First-principles data

Task: estimate the GW (G0W0@r²SCAN) result for trigonal TiSn2S3Se3 [P3m1].
Answer: calculated direct band gap 1.302 eV

Q: What does SOGGA11-X give for MgV2S6 [C2/m]?
A: The calculated direct band gap is 3.307 eV.

Q: What does DFT-HSE06 give for NaAlSe2 [C2] (+1.2% uniaxial strain along [010])?
A: The calculated direct band gap is 3.771 eV.

Task: estimate the optB86b-vdW result for rhombohedral CaZn3SeTe3 [R3m].
Answer: calculated direct band gap 1.221 eV

Q: What does DFT-PBEsol give for zincblende Si0.5Ge0.5 (+2% biaxial strain in the (110) plane, other dimensions held)?
A: The calculated direct band gap is 1.099 eV.

Task: estimate the DFT-HSE06 result for cubic Ba4PoTe3 [Pm-3m] (+0.8% biaxial strain in the (001) plane).
Answer: calculated direct band gap 2.263 eV

Q: What does r²SCAN0 give for tetragonal ordered Mg0.4Zn0.6O [I-4m2] (at 6 GPa)?
A: The calculated direct band gap is 4.291 eV.
When Mg0.4Zn0.6O (alloy, wurtzite, P63mc) is measured, the optical gap is 4.35 eV (film, 298 K, approximate, excitonic absorption edge, barrier layers, optical transmittance).

Task: estimate the WC result for tetragonal InB4P4Sb [I-4] (on the lattice of GaB4P4Sb).
Answer: calculated direct band gap 1.460 eV